Relaxed structures from a DFT study of the aqueous cleavage of the Si-Si bond of SiHF2-SiH3 (a cluster model of silicon) by HF; 3 further explicit waters

They can include metastable forms and fragments. Learned potentials proposed many of the starting structures.

The products' complex (3 F, 11 H, 3 O and 2 Si atoms, singlet), relaxed in B3LYP-D4 in a continuum of water:
19
pbc="F F F"
F 3.014 -1.667 0.921
Si 1.802 -1.341 -0.175
F 1.02 -0.329 0.828
Si 0.633 2.808 0.076
F 1.219 -2.857 -0.123
O 0.411 -1.045 -1.476
O -2.006 -1.468 -0.758
O -2.188 -0.259 1.671
H 2.71 -0.83 -1.204
H 0.449 4.245 -0.252
H -0.496 2.358 0.926
H 1.914 2.635 0.803
H -2.166 -2.416 -0.627
H 0.659 2.024 -1.183
H -2.118 -1.053 0.137
H -1.643 0.545 1.651
H -3.077 0.053 1.903
H 0.431 -0.18 -1.919
H -0.567 -1.222 -1.198
